Simulation summary

When a single Sn adatom on monolayer 1T-ZrS2 is calculated with transition-state theory on PBEsol with r2SCAN+rVV10's prefactor (remark: the same calculation in r2SCAN+rVV10 missed its lab check on barriers), the per-path rate constant for hopping in the lowest-barrier direction at 25 °C is 42000 s⁻¹, the per-path rate constant for hopping in the lowest-barrier direction at 100 °C is 1.5e+06 s⁻¹, the per-path rate constant for hopping in the lowest-barrier direction at 250 °C is 9.1e+07 s⁻¹ and the per-path rate constant for hopping in the lowest-barrier direction at 400 °C is 8.7e+08 s⁻¹.

When a Si atom (bonded to H and 3 C) of intact adsorbed SiHMe3 on TiO2(101) (anatase, clean surface) (coverage 0.86 per nm²) is calculated with r2SCAN+rVV10, the Si–H bond length is 1.51 angstrom, the Si–C bond length is 1.86 angstrom and the height z (z = 0 at the top heavy atom of the adsorbate-free surface) is 2.4 angstrom.